With LAK on r2SCAN geometries, we obtain for a Zn atom (bonded to 4 O; 3.95 Å from the defect) at an O vacancy holding two H (charge 0; as two H on metals; the missing O was bonded to 1 In and 3 Zn; nearest metals Zn at 2.1 Å, Zn at 2.1 Å, Zn at 2.3 Å, In at 2.3 Å and Zn at 3.2 Å) in amorphous oxide of In and Zn in the atomic ratio 1:3 (remark: such values missed their lab check; a learned potential made the glass) a quadrupole coupling C_Q of ⁶⁷Zn of 23.7 MHz. Calculations on interstitial O in a stack of monoclinic ZrO2(010) between TiN(001) electrodes (9.2 Å from the electrode's outer plane at interface 2, in the monoclinic ZrO2, 9.2×10¹³ per cm²) with hybrid DFT (HSE06) (remark: one site in one model; the defect moves or rebonds away from this site; includes a wider rearrangement of the stack; a lone defect's would differ; only one void was searched; not checked against measurements) yield a formation energy at the electrode's Fermi level (against O2 molecules) of -3.66 eV. Calculations on gaseous BCl3(NHMe2)⁺ (doublet, in loosely held pieces, cation of: trichloro(dimethylamine)boron) with ωB97X-D3(BJ) yield a shortest B-Cl distance of 1.708 Å and a B-N distance of 3.836 Å. Calculations on the Σ5 (430)/(100)[001] asymmetric tilt grain boundary in CsCl-type RhAl with RPBE (remark: not checked against measurements) yield a grain boundary energy of 1.444 J/m². Calculations on a Cl atom (bonded to Si; Cl-Si 2.12 Å; one of 3 alike) of intact adsorbed Si2Cl6 on pristine am-InGaZnO₄ surface (adsorbate coverage of 0.86 per nm²) with HSE06 ΔSCF on r2SCAN+rVV10 geometries (remark: its lab check passed, but had no case like this; one small patch, and a learned potential made the glass; at best metastable, as a reacted form is lower) yield a core-level Cl 2p3/2 binding energy (from the vacuum level of the adsorbate-free surface, calibrated to one measured line) of 205.01 eV. With CCSD(T) with measured sublimation enthalpies, we obtain for the reaction Mo(CH2CHCHCH2)3(g) + 2 H2(g) → Mo(s) + CH2CHCHCH2(g) + 4 C2H4(g) a reaction enthalpy at 298 K of -0.41 eV. With r2SCAN-D4//ωB97X-D3(BJ), we obtain for the gas-phase dissociative electron attachment e⁻ + CH2(SiMe3)2 → (CH3)3SiCHSi(CH3)3 + H⁻ (parent molecule: bis(trimethylsilyl)methane) (remark: not checked against measurements) a thermochemical threshold energy at 0 K of 3.30 eV. With r2SCAN+rVV10, we obtain for Si on Se's site in gamma-InSe (R3m) (on the 3a site with 3 In neighbours at a mean 2.65 Å) a distance from the Si atom to its nearest neighbour, In (charge -1) of 2.55 Å and a displacement of the Si atom from the lattice site (charge -1) of 0.20 Å. Calculations on Ta on Sn's site in α-SnO (P4/nmm) with hybrid DFT (HSE06) (remark: a further charge may be stable; a charge may not be stable; this method missed its lab check) yield a highest stable charge of 2 e. With B2GP-PLYP-D3(BJ)//ωB97X-D3(BJ), we obtain for the gas-phase ion-pair formation e⁻ + Ta(O)Me → TaO⁺ + CH3⁻ + e⁻ (remark: not checked against measurements) a thermochemical threshold energy at 0 K of 10.48 eV. Calculations on N₂H₄* → 2 NH₂* on N/Ti-terminated TiN(100) with harmonic transition-state theory on r2SCAN+rVV10//rev-vdW-DF2 (remark: the same calculation in rev-vdW-DF2 missed its lab check on barriers) yield a log10 of the forward rate constant in s⁻¹ (200 °C) of 9.2, a log10 of the forward rate constant in s⁻¹ (300 °C) of 10.0, a log10 of the forward rate constant in s⁻¹ (400 °C) of 10.5, a log10 of the backward rate constant in s⁻¹ (300 °C, per site at unit coverages) of -8.8 and a log10 of the reaction probability per collision from the gas (300 °C) of 0.0. With HSE06 (partly with r2SCAN force constants) + T-matrix and Boltzmann transport, we obtain for a Sb-on-Mg substitution (Sb_Mg) in magnesium monoxide (MgO) (N_defect = 1e20 cm^-3, charge state +1, free-carrier scattering omitted) (remark: the same calculation in r2SCAN missed its lab check on dopants that give free carriers; the defect's scattering is probably a little low) a lattice thermal conductivity at 200 K of 50.3 W/(m K), a lattice thermal conductivity at 400 K of 28.5 W/(m K) and a lattice thermal conductivity at 600 K of 19.5 W/(m K). Calculations on the reaction O-[C4H12NSi]* + MoOF4 → O-MoOF3* + [C4H12NSi]F at a full inhibitor layer of bis(dimethylamino)dimethylsilane (bound by SiMe2(NMe2)2 + H* → SiC4H12N* + C2H7N; 2.1 per nm²), less one molecule per cell, on amorphous SiO₂ with 4.1 OH per 100 Å² of surface (1.45 nm² slab cell, gas phase at 10 Pa) with transition-state theory on HSE06-D3(BJ)//r2SCAN+rVV10 (remark: not checked against measurements; an unconfirmed saddle; one patch of a glass that a learned potential made; the reference layer relaxed to a lower form; the slab has a lower form; with estimated vibrations) yield a log10 of the net rate per site in s⁻¹, ignoring competing reactions (250 °C) of -6.6, a log10 of the net rate per site in s⁻¹, ignoring competing reactions (400 °C) of -5.2 and a log10 of the net rate per site in s⁻¹, ignoring competing reactions (550 °C) of -4.3. With r2SCAN+rVV10, we obtain for the reaction O-[C6H11]* + Ru(EtCp)2 → O-Ru(EtCp)* + [C6H11]EtCp (Ru(EtCp)2 = bis(ethylcyclopentadienyl)ruthenium) at a full inhibitor layer of 3-hexyne (bound by hexyne + H* → C6H11*; 2.5 per nm²), less one molecule per cell, on amorphous HfO₂ with 6.7 OH per 100 Å² of surface (1.19 nm² supercell) (remark: one patch of a glass that a learned potential made) a reacting C-C distance at the transition state of 2.03 Å, a reacting Ru-O distance at the transition state of 2.16 Å, a reacting C-O distance at the transition state of 1.38 Å, a reacting Ru-C distance at the transition state (shortest of 5) of 2.14 Å and a reacting Ru-C distance at the transition state (longest of 5) of 3.02 Å. With scalar-relativistic MP2, we obtain for an isolated pair of neutral As and Nb atoms (lowest electronic state found, head-on collision, by centre-of-mass energy) (remark: not checked against measurements) a distance of closest approach (at 1 eV) of 1.778 Å, a distance of closest approach (at 3 eV) of 1.717 Å, a distance of closest approach (at 10 eV) of 1.582 Å, a distance of closest approach (at 30 eV) of 1.376 Å, a distance of closest approach (at 100 eV) of 1.107 Å and a distance of closest approach (at 300 eV) of 0.854 Å. With transition-state theory on ωB97M(2)//PBE0-D3(BJ), we obtain for the gas-phase reaction RuCpEt(CO)2 + H2O → RuCp(OH)(CO)2 + C2H6 (remark: not checked against measurements; the barrier from the reactants' complex may be much higher) a log10 of the rate per molecule in s⁻¹ under 100 Pa of the co-reactant (200 °C) of -22.3, a log10 of the rate per molecule in s⁻¹ under 100 Pa of the co-reactant (300 °C) of -18.0 and a log10 of the rate per molecule in s⁻¹ under 100 Pa of the co-reactant (400 °C) of -14.9.